First-principles data

compound	system	theory	remark	result
Ti–Cs pair (neutral atoms, isolated)	lowest electronic state found, head-on collision, by centre-of-mass energy	scalar-relativistic CCSD(T)	not checked against measurements; less sure, as one determinant describes the pair poorly	r_min(E = 1 eV) 2.442 Å
Re–Ir pair (neutral atoms, isolated)	lowest electronic state found, head-on collision, by centre-of-mass energy	scalar-relativistic CCSD(T)	not checked against measurements; lacks spin-orbit coupling, which matters here; less sure, as one determinant describes the pair poorly	r_min(E = 100 eV) 1.215 Å